Computed values

crystal	case	method	mean Y-O bond length [Å]	mean Y-N bond length [Å]	shortest intermolecular d(H···H) [Å]	shortest intermolecular O···H distance [Å]	shortest intermolecular d(C···C) [Å]
solid Y(C14H26NO2)3 (C14H26NO2 has SMILES COCCN=C(C=C([O-])C(C)(C)C)C(C)(C)C)	hypothetical P21/c molecular crystal with 4 formula units in the primitive cell, packing taken from the Er analog	rev-vdW-DF2	2.317	2.444	2.08	2.46	3.32